Calculated properties

Within DFT-r2SCAN, the Ga–Ti complex (Ga<sub>Zr</sub>–Ti<sub>Zr</sub>) in monoclinic ZrO<sub>2</sub> (net charge -1 e) is found to have a Bader charge of O (one atom 1.0 Å from the defect's centre) of -1.28 e, a Bader charge of O (one atom 2.1 Å from the defect's centre) of -1.24 e, a Bader charge of O (one atom 2.2 Å from the defect's centre) of -1.29 e, a Bader charge of O (one atom 2.4 Å from the defect's centre) of -1.29 e, a Bader charge of O (one atom 2.7 Å from the defect's centre) of -1.34 e and a Bader charge of O (mean over 2 atoms 2.9 Å from the defect's centre) of -1.34 e. tetragonal TiAl<sub>3</sub> (space group #139) (D0₂₂, [110] uniaxial-stress tension (transverse and shear stresses zero)) was studied in DFT-r2SCAN (remark: run without spin, though a magnetic state lies lower at the highest stress), where its shortest Ti-Al distance (among the unstrained crystal's neighbours, at the highest stress) equals 2.7 Å, its longest Ti-Al distance (among the unstrained crystal's neighbours, at the highest stress) equals 3.17 Å, its shortest Al-Al distance (among the unstrained crystal's neighbours, at the highest stress) equals 2.7 Å and its longest Al-Al distance (among the unstrained crystal's neighbours, at the highest stress) equals 3.17 Å. the reaction Ni(Me-amd)2* → Ni(CH3NC(CH3)NCH2)(Me-amd)* + H* on Al/Ni-terminated NiAl(110) precovered with 21.9 Ni per nm² (1.64 nm² cell, Me-amd: N,N'-dimethylacetamidinate) was studied in harmonic transition-state theory on rev-vdW-DF2 (remark: this method missed its lab check on clean surfaces' barriers; the program warned about an electronic state; may be too fast, as any rise to the separated fragments isn't counted), where its log10 of the reaction probability per collision from the gas (300 °C) equals 0.0. Within ωB97M-V//ωB97X-D3(BJ), the gas-phase dissociative ionization e⁻ + SiCl2(NMe2)2 → SiCl2(NMe2) + NMe2⁺ (rearranged) + 2 e⁻ (remark: not checked against measurements) is found to have a thermochemical threshold energy at 0 K of 10.00 eV. A Zn atom (bonded to 5 O at 1.95 to 2.39 Å) in non-crystalline In-Zn oxide of metal composition In:Zn = 2:1 (pristine, quenched model 5) was studied in DFT-r2SCAN (remark: such values missed their lab check; a learned potential made the glass), where its quadrupole coupling C_Q of ⁶⁷Zn equals -35.0 MHz and its field-gradient asymmetry η equals 0.14. The Al–vacancy complex (Al<sub>Hf</sub>–V<sub>O</sub>) in monoclinic HfO<sub>2</sub> (oxygen site having 3 hafnium neighbours, mean distance 2.08 Å, excess of spin-up over spin-down worth 0 μB at charge +1 and 1 μB at charge 0) was studied in DFT-HSE06 (remark: such barriers missed their lab check, and real ones can be far lower), where its Marcus capture barrier (electron capture at charge +1) equals 0.01 eV. A Pd substitutional on In in monoclinic InAl<sub>7</sub>N<sub>8</sub> (space group #8) (ordered alloy, elemental reference states for all atomic chemical potentials) was studied in rev-vdW-DF2 with HSE06 band edges (remark: not checked against measurements), where its formation energy with Fermi level in mid gap equals 3.45 eV and its most stable charge with Fermi level in mid gap equals 0.00 e. An O atom (bonded to 2 In, 1 Ga and 1 Zn; 2.67 Å from the defect) at an O vacancy holding two H (charge 0; as two H on metals; the missing O was bonded to 1 In, 1 Ga and 2 Zn; nearest metals Ga at 1.6 Å, Zn at 1.9 Å, In at 2.5 Å, Zn at 2.7 Å and Zn at 3.4 Å) in amorphous indium gallium zinc oxide with an atomic ratio of In:Ga:Zn = 4:2:3 was studied in LAK on r²SCAN geometries (remark: such values missed their lab check; a learned potential made the glass), where its quadrupole coupling C_Q of ¹⁷O equals -2.25 MHz. Within ωB97M-V/SMD//B3LYP-D4 with 12 explicit outer waters, the complexation of [V(H<sub>2</sub>O)<sub>6</sub>]³⁺ by C<sub>2</sub>H<sub>4</sub>O<sub>7</sub>P<sub>2</sub>⁴⁻ in aqueous solution, forming [V(C<sub>2</sub>H<sub>5</sub>O<sub>7</sub>P<sub>2</sub>)(OH)(H<sub>2</sub>O)<sub>3</sub>]⁻ and releasing 2 H<sub>2</sub>O (ligand, in any protonation state: 1-hydroxyethane-1,1-diphosphonate) (remark: this method missed its lab check; the method's mean absolute error on like measurements is 2.5 log units) is found to have a log10 of the binding constant at 25 °C of 19.4 and a standard Gibbs energy of reaction at 25 °C of -110.7 kJ/mol. gaseous Sn(NH2) (name: amidotin) was studied in binary-encounter-Bethe (BEB) theory on G0W0 levels//ωB97X-D3(BJ) (remark: not checked against measurements), where its total electron-impact ionization cross section at 8 eV equals 0.468 Å², its total electron-impact ionization cross section at 10 eV equals 1.12 Å², its total electron-impact ionization cross section at 12 eV equals 2.07 Å², its total electron-impact ionization cross section at 15 eV equals 3.32 Å², its total electron-impact ionization cross section at 20 eV equals 5.08 Å² and its total electron-impact ionization cross section at 30 eV equals 6.99 Å². antipolar orthorhombic (Pbca) HfO2 with N on 1.56% of the anion sites and F on 1.56% of the anion sites (fully relaxed Hf<sub>32</sub>O<sub>62</sub>NF supercell) was studied in r²SCAN+rVV10, where its volume per cation site equals 32.97 Å³. Within DFT-r2SCAN, a Zn atom (bonded to 5 O; 3.20 Å from the defect) at interstitial H (charge -1; as H on metal; nearest metals Zn at 1.7 Å, Zn at 1.8 Å, In at 2.9 Å, Zn at 3.0 Å and Zn at 3.2 Å) in amorphous In-Zn oxide (In:Zn = 1:2) (remark: not checked against measurements; a learned potential made the glass; usually not the lowest form at this charge; without the cell's charged background, about 0.2 eV higher per unit of positive charge; with the core hole its sign may differ) is found to have an initial-state Zn 1s binding-energy shift (relative to its element's mean in the defect-free film) of -0.09 eV and an initial-state Zn 1s binding-energy shift (relative to the same atom without the defect) of -0.26 eV. Within ωB97M-V without VV10//ωB97X-D3(BJ), gaseous MgCp(iPr) (name: (cyclopentadienyl)(isopropyl)magnesium) (remark: not checked against measurements) is found to have a mean static electronic polarizability of 17.3 Å³. Within DFT-r2SCAN, the Zn–vacancy complex (Zn<sub>In</sub>–V<sub>O</sub>) in bixbyite In<sub>2</sub>O<sub>3</sub> (lowest-energy configuration for each charge state) (remark: not checked against measurements) is found to have a relaxation volume (charge +1, Fermi level at the valence band top) of -2.0 Å³, a relaxation volume (charge +1, Fermi level at the conduction band bottom) of 3.4 Å³, a slope of the formation energy with tensile biaxial strain in the (001) plane (charge +1, Fermi level at the valence band top, minimum over orientations) of 16 meV/%, a slope of the formation energy with tensile biaxial strain in the (001) plane (charge +1, Fermi level at the valence band top, maximum over orientations) of 27 meV/%, a slope of the formation energy with tensile strain under uniaxial stress along [110] (charge +1, Fermi level at the valence band top, minimum over orientations) of -25 meV/% and a slope of the formation energy with tensile strain under uniaxial stress along [110] (charge +1, Fermi level at the valence band top, maximum over orientations) of 38 meV/%. gaseous ZnH(OH) (name: hydrido(hydroxo)zinc) was studied in binary-encounter-Bethe (BEB) theory on G0W0 levels//ωB97X-D3(BJ) (remark: this method missed its lab check), where its peak total electron-impact ionization cross section equals 5.51 Å². vacancy-compensated Pr-doped HfO<sub>2</sub> (monoclinic, P21/c) with 18.8% Pr on cation sites and 4.69% vacancies on O sites (no applied stress, one SQS realization with cell contents Hf<sub>26</sub>Pr<sub>6</sub>O<sub>61</sub>) was studied in DFT-r2SCAN, where its mean static permittivity (at fixed strain) equals 18.9, its lowest principal static permittivity (at fixed strain) equals 16.6, its middle principal static permittivity (at fixed strain) equals 19.0 and its highest principal static permittivity (at fixed strain) equals 21.0.